DFT results

Formula; Space group; System; Theory; Result
Ti3V3C5N; P4/mmm; -; GGA-PBEsol; "density of electronic states g(E) within roughly 0.4 eV on either side of the Fermi level 0.453 states/eV per atom; spin polarization P close to the Fermi level 1.02 %; largest single-site spin moment (m_max) 0.075 μB"
Sc3O; P6_322; (11-20) surface, slab thickness = 13.9 Å; r²SCAN; workfunction 2.99 eV